crystal & case & functional & remark & 150 °C rate constant for desorption as the intact molecule, as log10(k/s⁻¹) \\
\hline
methylated a-SiO$_{2}$ representing SiOCH, with surface densities of 2.8 nm⁻² for Si-CH$_{3}$ and 1.4 nm⁻² for OH & (ethylcyclopentadienyl)(pyrrolyl)ruthenium adsorbed on a full inhibitor layer of (dimethylamino)trimethylsilane (bound by SiMe3(NMe2) + H* → SiC3H9* + C2H7N; 0.7 per nm²), 1.45 nm² cell & transition-state theory on rev-vdW-DF2//r2SCAN+rVV10 & not checked against measurements; one patch of a glass that a learned potential made; the slab may have a lower form; with estimated vibrations & 12.0 \\